rev-vdW-DF2//PBE0-D3(BJ) run on gas-phase reaction Rh(hfac)(CO)2 → Rh(hfac)(CO) + CO, hfac: hexafluoroacetylacetonate (remark: not checked against measurements) finished: ΔrH(298 K) = 231.6 kJ/mol
CCSD(T)//PBE0-D3(BJ) run on gas-phase reaction SbH2(SiMe3) → SbH + SiHMe3 (remark: not checked against measurements) finished: ΔH_rxn at 298 K = 118.5 kJ/mol